Computed values

| crystal | system | functional | remark | result |
|---|---|---|---|---|
| tetragonal STO | H_i-Al_Ti complex, charge 0, atom: Sr with 1 H at 2.40 Å and 12 O at 2.57 to 3.00 Å, 2.4 Å from the defect | HSE06 ΔSCF on r2SCAN geometries | such values missed their lab check, which had only other elements | ΔE_B(Sr 3d) relative to the perfect crystal -0.06 eV |
| rhombohedral LAO | V_O-Sr_La complex, charge +1, atom: Sr with 11 O at 2.58 to 2.79 Å and 3 Al at 3.20 to 3.26 Å, part of the defect | r2SCAN ΔSCF | such values missed their lab check, which had only other elements | Sr 3d XPS chemical shift vs. Sr on the La site (q = -1) 0.39 eV; Sr 3d initial-state CLS vs. Sr_La (q = -1) 0.38 eV; final-state relaxation contribution to the Sr 3d BE shift (reference: Sr on the La sublattice at charge -1) 0.01 eV |